{"compound": "GdI₆In₂Rb", "space_group": "R3", "method": "GGA-PBEsol", "volume [Å³/atom]": 45.7}
{"compound": "Ti3Ag2Ga", "space_group": "P4/mmm", "method": "GGA-PBEsol", "formation energy [eV/atom]": -0.17}
{"compound": "Ba2ZnCu", "space_group": "P4/mmm", "method": "r²SCAN", "density of states within about 0.2 eV of the Fermi level [states/eV per atom]": 1.090, "Drude plasma energy (mean over directions) [eV]": 4.585, "Drude plasma energy (in the basal plane) [eV]": 4.561, "Drude plasma energy (along c) [eV]": 4.635, "resistivity times mean free path, ρλ (mean over directions) [10⁻¹⁶ Ω m²]": 11.62, "resistivity times mean free path, ρλ (in the basal plane) [10⁻¹⁶ Ω m²]": 11.45}
{"compound": "HfSiTi", "space_group": "Ima2", "method": "PET-OMat-S (machine-learned potential)", "lowest optical phonon at the zone centre (negative if imaginary) [cm⁻¹]": 116.4}
{"compound": "AgBrCl₃Ga", "space_group": "P1", "method": "G0W0+BSE", "binding energy of the lowest direct exciton [eV]": 1.142, "energy of the lowest bright exciton [eV]": 5.002, "refractive index at 589 nm with excitons": 1.748}
{"compound": "HgMgN₂Sr", "space_group": "I4mm", "method": "GGA-PBEsol", "volume [Å³/atom]": 17.0}
{"compound": "spinel CdIn2O4", "space_group": "Fd-3m", "system": "+2% biaxial strain in the (110) plane, other dimensions held", "method": "PET-OMat-S (machine-learned potential)", "energy relative to the unstrained cell [meV/atom]": 9.875, "mean in-plane stress, positive in tension [GPa]": 5.199}
{"compound": "AuC₂SiV₄", "space_group": "P6̄m2", "method": "PET-MAD-S 1.6 (machine-learned potential)", "volume [Å³/atom]": 11.7}
{"compound": "BaGe₂Si₂", "space_group": "P3̄m1", "method": "GGA-PBEsol", "bulk modulus [GPa]": 53}
{"compound": "NPY₁₀", "space_group": "P2/m", "method": "vdW-DF3-opt2", "volume [Å³/atom]": 27.9}
{"compound": "AsBi₄Ga₃In₂", "space_group": "R3m", "method": "r²SCAN", "remark": "without LO-TO splitting", "highest zone-center phonon frequency [cm-1]": 227}
{"compound": "Cl₅Cs₂In", "space_group": "I4mm", "method": "GGA-PBEsol", "lowest optical phonon at the zone centre (negative if imaginary) [cm⁻¹]": 24.72, "mean electronic relative permittivity": 2.696, "long-wavelength refractive index (mean over directions)": 1.642, "birefringence (extraordinary less ordinary index)": -0.042}
{"compound": "B₂NP", "space_group": "I4̄2d", "method": "PET-MAD-S 1.6 (machine-learned potential)", "volume [Å³/atom]": 8.6}
{"compound": "GeNi₂S₄", "space_group": "I4̄2m", "method": "r²SCAN+rVV10", "volume [Å³/atom]": 18.0}
{"compound": "niobium tetratelluride", "space_group": "P4/mcc", "method": "GGA-PBEsol", "bulk modulus [GPa]": 39}
{"compound": "Co₂In₃Ni", "space_group": "P4/mmm", "method": "r²SCAN", "remark": "doubtful", "formation energy [eV/atom]": 0.07}